Compound & Symmetry & Theory & Result \\
\hline
SbIO$_{6}$ & R-3, #148 & r2SCAN+rVV10 & cell volume per atom 11.4 A^3/atom \\
Nb$_{3}$Te$_{2}$ & I4/mmm, #139 & r2SCAN+rVV10 & transport spin polarization (negative if minority spins dominate) 0.0 %; RMS Fermi velocity v$_{F}$,rms 5.45 10⁵ m/s; minimum plasma frequency over all directions 1.53 eV; resistivity–mean free path product 17.5 10⁻¹⁶ Ω m²; best-axis resistivity scaling figure of merit ρ$_{0}$ × λ 12.4 10⁻¹⁶ Ω m²; ρ × λ (worst-case axis) 95.1 10⁻¹⁶ Ω m² \\